Calculated properties

Q: What does r2SCAN+rVV10 give for CsClF in I4/mmm?
A: The change of the mean refractive index with pressure is 21.67 10⁻³ per GPa, the largest stress-optic coefficient is 26.4 per TPa, the largest acousto-optic figure of merit for longitudinal sound is 23.41 10⁻¹⁵ s³/kg and the largest Brillouin figure n⁷p²/ρv is 397.8 10⁻⁹ m² s/kg.